DFT results

tetragonal In$_2$Se$_4$Sr (I422), at the lattice parameters of CaIn$_2$Se$_4$ by optB88-vdW → calculated band gap 1.5 eV
orthorhombic sodium oxide (Na$_2$O) (Pnma) by HSE06+BSE → BSE refractive index at 589 nm 2.097
Nb2W4Mo3 (P-3m1) by DFT (r2SCAN) → unit-cell edge length a 4.508 angstrom, c lattice constant 8.289 angstrom, calculated density 13.76 g/cm3, nearest-neighbor distance averaged over all atoms 2.740 angstrom
tetragonal GeRu$_6$Si$_3$Zn$_2$ (I4mm) by vdW-DF-cx → DOS within ~0.4 eV of E$_F$ 0.596 states/eV per atom